DFT results

Q: What does DFT-r2SCAN give for ordered AlP0.5As0.5 (P3m1) (at 2 GPa)?
A: The length of lattice vector a is 3.902 Å, the c lattice constant is 6.417 Å, the mass density is 3.137 g cm⁻³, the average nearest-neighbor distance is 2.377 Å, the minimum first-shell coordination distance d_min of Al is 2.361 Å and the longest Al–X distance (X = first-shell neighbor) is 2.442 Å.